First-principles data

* amorphous HfO2 with 6.7 OH per nm², reaction O-H* + Y(MeCp)3 → O-Y(MeCp)2* + MeCpH (Y(MeCp)3 = tris(methylcyclopentadienyl)yttrium) at a full inhibitor layer of aniline (bound by aniline + OH* → C6H6N* + H2O; 4.2 per nm²), 1.19 nm² cell, gas at 10 Pa: transition-state theory on ωB97M-V//r²SCAN+rVV10 (remark: not checked against measurements; a surface atom is drawn up, over an unknown barrier; from a constrained structure, not a true saddle; one patch of a glass that a learned potential made; the final products' energy is unknown; with estimated vibrations) log10 of the net turnover frequency in s⁻¹ at 150 °C, neglecting competing reactions -34.1, log10 of the net turnover frequency in s⁻¹ at 250 °C, neglecting competing reactions -28.2, log10 of the net turnover frequency in s⁻¹ at 350 °C, neglecting competing reactions -24.2
* (2×1)-reconstructed Si₀.₅Ge₀.₅(100) with each dimer atom capped by one H, reaction Si-H* + GeCl4 → Si-GeCl3* + HCl, 1.22 nm² cell, gas at 10 Pa: transition-state theory on r²SCAN+rVV10 (remark: this method missed its lab check on sticking probabilities; one random arrangement of the alloy; other bonds change too; with estimated vibrations) log10 of the net turnover frequency in s⁻¹ at 150 °C, neglecting competing reactions -15.2, log10 of the net turnover frequency in s⁻¹ at 250 °C, neglecting competing reactions -12.2, log10 of the net turnover frequency in s⁻¹ at 350 °C, neglecting competing reactions -10.1, log10 of the net turnover frequency in s⁻¹ at 450 °C, neglecting competing reactions -8.6
* clean Cu(111), reaction Ru(EtCp)2 → C14H17Ru* + H* (by C-H scission; Ru(EtCp)2 = bis(ethylcyclopentadienyl)ruthenium) at a full inhibitor layer of thiophene (bound by thiophene → C4H3S* + ½ H2; 4.7 per nm²), less one molecule per cell,, 1.48 nm² cell, gas at 10 Pa: transition-state theory on rev-vdW-DF2//r²SCAN+rVV10 (remark: not checked against measurements; assumes that the H is carried off; with estimated vibrations) log10 of the net turnover frequency in s⁻¹ at 150 °C, neglecting competing reactions -12.6, log10 of the net turnover frequency in s⁻¹ at 250 °C, neglecting competing reactions -10.3, log10 of the net turnover frequency in s⁻¹ at 350 °C, neglecting competing reactions -8.7
* non-crystalline Al₂O₃ with 7.2 surface OH groups per square nanometer, reaction [C6H5N]H* + ZnEt2 → [C6H5N]ZnEt* + C2H6 (ZnEt2 = diethylzinc) at a full inhibitor layer of aniline (bound by aniline + OH* → C6H6N* + H2O; 4.5 per nm²), less one molecule per cell,, 1.11 nm² cell, gas at 10 Pa: transition-state theory on r²SCAN+rVV10 (remark: not checked against measurements; an unconfirmed saddle; crowded by its periodic images; one patch of a glass that a learned potential made; the separated products may be too high; the slab has a lower form; with estimated vibrations) log10 of the net turnover frequency in s⁻¹ at 150 °C, neglecting competing reactions -11.3, log10 of the net turnover frequency in s⁻¹ at 250 °C, neglecting competing reactions -9.5, log10 of the net turnover frequency in s⁻¹ at 350 °C, neglecting competing reactions -8.3
* pristine TiN(100), reaction MoO2Cl2 → MoO2Cl* + Cl* at a full inhibitor layer of 1,3-diisopropylimidazol-2-ylidene (bound by IiPr → C9H15N2* + ½ H2; 1.7 per nm²), 1.78 nm² cell, gas at 10 Pa: transition-state theory on optB88-vdW//r²SCAN+rVV10 (remark: not checked against measurements; from a constrained structure, not a true saddle; its electronic state is in doubt; the product can fall back, so it assumes a further step that takes 1 s; with estimated vibrations) log10 of the net turnover frequency in s⁻¹ at 250 °C, neglecting competing reactions -3.6, log10 of the net turnover frequency in s⁻¹ at 400 °C, neglecting competing reactions -2.6, log10 of the net turnover frequency in s⁻¹ at 550 °C, neglecting competing reactions -1.9
* a-Si₃N₄ with an areal density of 4.3 per nm² for NH₂ and 4.3 per nm² for NH, reaction N-H* + Ir(MeCp)(chd) → N-Ir(chd)* + MeCpH (Ir(MeCp)(chd) = (1,3-cyclohexadiene)(methylcyclopentadienyl)iridium), 1.16 nm² cell, gas at 10 Pa: transition-state theory on rev-vdW-DF2//r²SCAN+rVV10 (remark: this method missed its lab check on sticking probabilities; a higher saddle may lie on the way; includes a surface proton's move; its edge-sharing tetrahedra may be unusually reactive; one patch of a glass that a learned potential made; the slab has a lower form) log10 of the net turnover frequency in s⁻¹ at 150 °C, neglecting competing reactions -13.0, log10 of the net turnover frequency in s⁻¹ at 250 °C, neglecting competing reactions -11.0, log10 of the net turnover frequency in s⁻¹ at 350 °C, neglecting competing reactions -9.6, log10 of the net turnover frequency in s⁻¹ at 450 °C, neglecting competing reactions -8.5
* non-crystalline SiO₂ with 4.1 surface OH groups per square nanometer, reaction [C6H5O3P]H* + Ru(EtCp)2 → [C6H5O3P]Ru(EtCp)* + EtCpH (Ru(EtCp)2 = bis(ethylcyclopentadienyl)ruthenium) at a full inhibitor layer of phenylphosphonic acid (bound by PhPO3H2 + OH* → PC6H6O3* + H2O; 3.4 per nm²), 1.45 nm² cell, gas at 10 Pa: transition-state theory on optB88-vdW//r²SCAN+rVV10 (remark: not checked against measurements; from a constrained structure, not a true saddle; one patch of a glass that a learned potential made; the slab has a lower form; with estimated vibrations) log10 of the net turnover frequency in s⁻¹ at 150 °C, neglecting competing reactions -19.1, log10 of the net turnover frequency in s⁻¹ at 250 °C, neglecting competing reactions -16.1, log10 of the net turnover frequency in s⁻¹ at 350 °C, neglecting competing reactions -14.0
* clean Ru(0001), reaction RuO4 → RuO3* + O* at a full inhibitor layer of 1-hexyne (bound by BuCCH → C6H9* + ½ H2; 6.3 per nm²), less one molecule per cell,, 1.57 nm² cell, gas at 10 Pa: transition-state theory on r²SCAN+rVV10 (remark: not checked against measurements; a structure isn't fully relaxed; from a constrained structure, not a true saddle; the adsorbed precursor is ionized, so this holds only at about one per cell; the inhibitors move aside, over an unknown barrier; the top may be a constrained point on the way into the layer; with estimated vibrations) log10 of the net turnover frequency in s⁻¹ at 150 °C, neglecting competing reactions 4.3, log10 of the net turnover frequency in s⁻¹ at 250 °C, neglecting competing reactions 4.2, log10 of the net turnover frequency in s⁻¹ at 350 °C, neglecting competing reactions 4.0
* 0.50 ML O/Mo(110) in the (2×1) phase (3-fold hollow sites), reaction O-[C3H9Si]* + Hf(NMe2)4 → O-Hf(NMe2)3* + [C3H9Si]NMe2 (Hf(NMe2)4 = tetrakis(dimethylamido)hafnium) at a full inhibitor layer of (dimethylamino)trimethylsilane (bound by SiMe3(NMe2) → SiC3H9* + C2H6N*; 1.1 per nm²), 1.82 nm² cell, gas at 10 Pa: transition-state theory on rev-vdW-DF2//r²SCAN+rVV10 (remark: not checked against measurements; from a constrained structure, not a true saddle; other bonds change too; the top is only an upper limit; the top may be a constrained point on the way into the layer; with estimated vibrations) log10 of the net turnover frequency in s⁻¹ at 150 °C, neglecting competing reactions -26.7, log10 of the net turnover frequency in s⁻¹ at 250 °C, neglecting competing reactions -23.1, log10 of the net turnover frequency in s⁻¹ at 350 °C, neglecting competing reactions -20.5
* 0.50 ML O/W(110) in the (2×1) phase (3-fold hollow sites), reaction Hf(NMe2)4 → C8H23HfN4* + H* (by C-H scission, on the surface's metal atoms; Hf(NMe2)4 = tetrakis(dimethylamido)hafnium) at a full inhibitor layer of aniline (bound by aniline → C6H6N* + ½ H2; 3.5 per nm²), less one molecule per cell,, 1.70 nm² cell, gas at 10 Pa: transition-state theory on optB88-vdW//r²SCAN+rVV10 (remark: not checked against measurements; a product has no bond to the surface, and might desorb; assumes that the H is carried off; with estimated vibrations) log10 of the net turnover frequency in s⁻¹ at 150 °C, neglecting competing reactions 1.6, log10 of the net turnover frequency in s⁻¹ at 250 °C, neglecting competing reactions 0.0, log10 of the net turnover frequency in s⁻¹ at 350 °C, neglecting competing reactions -1.2